First-principles data

| Compound | System | Theory | Remark | Result |
|---|---|---|---|---|
| surface reaction AlH2Br* → AlH2* + Br* on aluminum-terminated D023-ZrAl3(110) | - | r²SCAN+rVV10//rev-vdW-DF2 | this method puts whole depositions too far uphill | ΔE of reaction with adsorbates at infinite separation 0.15 eV |
| CH3CH(CH3)NCHCHNC(CH2)CH3(ads) → CH3CH(CH3)NCH(ads) + CH3C(CH2)NCH(ads) on NiSi(010) (Ni–Si termination, axis order b < a < c) | - | optB88-vdW//rev-vdW-DF2 | not checked against measurements | ΔE of reaction with adsorbates at infinite separation -0.06 eV |
| reaction Ir(EtCp)(chd)* + O* → Ir(cyclo[CH2CHCHCHCHCH])(EtCp)* + OH* on Ir(100) | chd: 1,3-cyclohexadiene | RPBE//rev-vdW-DF2 | this method puts whole depositions too far uphill; an adsorbed state has a lower form, perhaps behind a barrier; an adsorbate's ring lies on the surface, and has nearly left its metal | ΔE of reaction with adsorbates at infinite separation -2.49 eV |
| hydroxylated (0001) surface of hexagonal La2O3 with 10.0 OH groups per nm² | reaction O-H* + O-La(iPrCp)2* → (O)2La(iPrCp)* + iPrCpH (later ligand exchange; following O-H* + La(iPrCp)3 → O-La(iPrCp)2* + iPrCpH; the grafted La is bonded to one O and two OH of the surface), surface supercell of 1.20 nm² | RPBE//r²SCAN+rVV10 | not checked against measurements | reaction energy including product desorption 0.09 eV; overall reaction energy to separated products, best site found 0.04 eV; ΔE(ads. products), pre-desorption reaction energy 0.67 eV; energy required to desorb the gaseous product -0.59 eV |
| the reaction SiFI3* → SiI3* + F* on Si/Ti-terminated C54-TiSi2(131) (axes a < b < c) | - | r²SCAN+rVV10//rev-vdW-DF2 | not checked against measurements; an adsorbate has partly split; close to its periodic image, so may depend on the cell's size | ΔE of reaction with adsorbates at infinite separation -1.01 eV |
| reaction Al(CH3CH(CH2)CH3)I* → Al(CH3CH(CH2)CH3)* + I* on Al/Cu-terminated η2-CuAl(001) (axes b < c < a) | - | RPBE//rev-vdW-DF2 | this method puts whole depositions too far uphill | ΔE of reaction with adsorbates at infinite separation -0.16 eV |
| bare monoclinic WO3(001) | reaction AlMe3 → AlMe2* + Me* (dissociative adsorption), 1.08 nm² cell | RPBE//r²SCAN+rVV10 | not checked against measurements; charge probably enters the slab's conduction band, so it's sensitive to the k-mesh and method; its electronic state is in doubt | E(product, best site found) − E(separated reactants) -0.49 eV |
| GeSe2 in non-crystalline form | reaction Se-Se + H2S → Se-SH + H-Se of one molecule with one Se-Se bond, at one 2.36 Å bond picked as typical, with the attacked Se bonded to 1 Ge and 1 Se, and the leaving Se to 1 Se and 1 Ge at an angle of 101° to the bond | r²SCAN+rVV10 | this method missed its lab check on reaction energies; a learned potential made the glass | overall reaction energy from the free gas molecule and guest-free glass to the product (negative if downhill) 0.23 eV |
| loss of one H atom from adsorbed CH2CCHCC to the surface, forming CHCCHCC* and H*, on Al-terminated NiAl(100) | - | rev-vdW-DF2 | not checked against measurements | ΔE of reaction with adsorbates at infinite separation -0.27 eV |
| Ge(110) with every top Ge atom bearing a single H | etch step (*Ge)(*GeH)2GeI + I2(g) → (*Ge)(*GeH)GeI2 + *GeHI (I2 breaking the Ge-Ge chain bond), cell area 1.36 nm² | RPBE//r²SCAN+rVV10 | not checked against measurements; a ligand bridges two atoms, which the equation doesn't show; other bonds change too | product energy with respect to the separated reactants 1.32 eV |
| CH3CH2CH3(a) → CH3CH2CH2(a) + H(a) on CoSi2(110)-Co/Si | - | r²SCAN+rVV10//rev-vdW-DF2 | not checked against measurements | ΔE of reaction with adsorbates at infinite separation -0.08 eV |
| Si(100)-(2×1), with one Cl on each dimer atom | etch step (*Si)2(*SiCl)SiCl + HCl(g) → (*Si)(*SiCl)SiCl2 + *SiH (HCl breaking the Si-Si back bond; doped with As; As in place of a subsurface Si, two bonds from the site), 1.18 nm² cell | r²SCAN+rVV10 | not checked against measurements; a state is metallic, and so sensitive to the k-mesh; for very heavy doping, and the dopant's effect is uncertain by about 0.1 eV; other bonds change too; the product probably lies well above its usual form | energy of reaction (infinitely separated reactants to product) 0.84 eV |
| the reaction N2H4* → NH2NH* + H* on Rh(111) precovered with 9.9 CO per nm² | 1.01 nm² cell | rev-vdW-DF2 | not checked against measurements | ΔE of reaction with adsorbates at infinite separation 0.42 eV |
| CCHCHO* dissociation to CCHCO* + H* at the (111) surface of platinum | - | r²SCAN+rVV10//rev-vdW-DF2 | not checked against measurements | ΔE of reaction with adsorbates at infinite separation -0.41 eV |
| (100) LiF | ligand transfer F* + CF3COOH → CF3COO* + HF, which hands CF3COO to a top Li atom (originally bonded to 5 F), cell area 1.18 nm² | RPBE//r²SCAN+rVV10 | not checked against measurements; the ligand ends on another atom | ΔE (separated reactants → separated products) 0.72 eV |
| AlN(0001) with H background coverage around the reaction site | reaction SiH3* + H* → SiH4(g) (recombinative desorption) at two neighbouring top atoms (Al-SiH3 and Al-H), H-covered to 0.75 monolayer, 1.00 nm² periodic surface cell | rev-vdW-DF2//r²SCAN+rVV10 | not checked against measurements | reaction energy including product desorption 2.85 eV |